Calculated properties

Ti2Ni3 [C2/m] | PBEsol | elastic-constant Debye temperature T_D 401.9 K
KAlS2 [I-4m2] | PET-MAD-S 1.6 (machine-learned potential) (remark: without LO-TO splitting) | top zone-centre optical mode 491 cm-1
Zr2WSi6 [C222] | SCAN+rVV10 (remark: doubtful: it includes the strain energy of another functional's geometry) | formation energy -0.41 eV atom⁻¹
RbMg4SbBi2 [P4/mmm] | LDA | elastic tensor component C13 13.17 GPa | elastic tensor component C33 39.96 GPa | elastic tensor component C44 7.44 GPa | Voigt-Reuss-Hill Poisson ratio ν_VRH 0.285 | polycrystalline longitudinal sound velocity 2.971 km s⁻¹ | polycrystalline transverse sound velocity 1.628 km s⁻¹
BaRhIrGa2 [I-4m2] | PBEsol | bulk modulus B 76 GPa
LaAuSb2 [P4/nmm], at the lattice parameters of LaCoSb2 | PBEsol | lowest optical-branch frequency at the BZ center (negative for an imaginary mode) 51.17 cm-1
SrCu2Se2 [I4/mmm] | PBEsol | arithmetic mean of the Voigt and Reuss shear moduli 23.57 GPa | isotropic Young's modulus in the Voigt–Reuss–Hill (VRH) scheme 63.62 GPa | elastic tensor component C11 131.4 GPa | elastic tensor component C12 28.29 GPa | elastic tensor component C13 49.11 GPa
PtSnSeS2 [C2/m], (010) biaxial strain, ε = -1.5% | r2SCAN+rVV10 (remark: without LO-TO splitting) | top zone-centre optical mode 384 cm-1
CaGaSi [Pmmm] | HSE06 | V/N 21.7 Å3/atom
SrPtTeO6 [P312], -4.5% biaxial strain in the (0001) plane | MACE-MPA-0 (machine-learned potential) | V/N 14.1 Å3/atom
Ni2In [Fd-3m] | LDA | density of electronic states g(E) within roughly 0.2 eV on either side of the Fermi level 1.208 states/eV per atom | arithmetic mean of the Voigt and Reuss shear moduli 33.85 GPa | isotropic Young's modulus in the Voigt–Reuss–Hill (VRH) scheme 95.40 GPa | elastic tensor component C11 215.7 GPa | elastic tensor component C12 154.2 GPa | elastic tensor component C44 36.11 GPa
Cs2RbAsF6 [Fm-3m], under uniaxial strain of +0.8% in the [110] direction | mBEEF | energy difference ΔE with respect to the unstrained lattice 0.096 meV/atom | tension-positive uniaxial stress 0.231 GPa